Calculated properties

Within DFT-PBEsol, PbHg3ZnS5 (R3m) (on the lattice of CdHg3ZnS5) (remark: without LO-TO splitting) is found to have a highest phonon wavenumber at q = 0 (without LO–TO splitting) of 349 1/cm.
Within r2SCAN+D3(BJ), HfPbSe3Te (P3m1) (remark: without LO-TO splitting) is found to have a highest phonon wavenumber at q = 0 (without LO–TO splitting) of 203 1/cm.
Mn2CdGe (I4mm) was studied in DFT-r2SCAN (remark: doubtful: the cells may be in different spin or electronic states, so their differences needn't come from the stated change; without LO-TO splitting), where its highest phonon wavenumber at q = 0 (without LO–TO splitting) equals 382 1/cm.
GaBrI2 (P-1) (at 4 GPa) was studied in r2SCAN+D3(BJ) (remark: without LO-TO splitting), where its highest phonon wavenumber at q = 0 (without LO–TO splitting) equals 302 1/cm.